{"formula": "monolayer Ga2SeTe2 in the α-In2Se3 structure with atomic sequence Te–Ga–Se–Ga–Te from bottom to top", "case": "relaxed from a polar start, tetrahedral metal below and octahedral metal above", "xc": "r2SCAN", "remark": "not checked against measurements; the polar form is unstable; another form is lower than the polar one", "valence-band maximum (VBM) vs. vacuum above the slab [eV]": -5.699, "E_C − E_vac,top [eV]": -4.769}
{"formula": "4H-carborundum", "case": "C self-interstitial next to Si-site B (C_i–B_Si), ground-state structure at each charge state q", "xc": "DD-r²SCAN", "remark": "not checked against measurements", "lowest principal value of the defect elastic dipole, q = -1, Fermi energy at the valence-band maximum (expansion positive) [eV]": -11.3, "intermediate principal component of the defect elastic dipole in charge state -1, Fermi energy at the valence-band maximum, positive for a defect that expands the host [eV]": -1.2, "largest principal value of the elastic dipole tensor in charge state -1 with the Fermi level at the VBM (positive for lattice expansion) [eV]": 21.7}
{"formula": "β-Si3N4(0001) surface with 6.0 NH2/nm² and 6.0 NH/nm²", "case": "reaction B-N-H* + SiH2Cl2 → B-N-SiH2Cl* + HCl (next cycle's ligand exchange; following N-H* + BCl3 → N-BCl2* + HCl and then N-BCl2* + NH3 → N-BCl(NH2)* + HCl and then N-BCl(NH2)* + NH3 → N-B(NH2)2* + HCl; the grafted B is bonded to one NH of the surface), 1.50 nm² supercell", "xc": "transition-state theory on rev-vdW-DF2//r²SCAN+rVV10", "remark": "r2SCAN+rVV10 missed its lab check on barriers; the products lie above the transition state", "log10 k for the surface reaction of the adsorbed reactant (k in s⁻¹, 300 °C)": 8.6, "log10 k for the surface reaction of the adsorbed reactant (k in s⁻¹, 400 °C)": 9.2}
{"formula": "wurtzite aluminium nitride", "sg": "P63mc", "case": "Al-site Ti next to Al-site Li (TiAl–LiAl), charge -2, spin 1/2, about Cs symmetry, nucleus: Ti with 4 N at 1.86 to 2.16 Å, part of the defect and with the most spin", "xc": "DD-PBE0 on HSE06 geometries", "Voronoi spin population of the atom [electrons]": 0.879}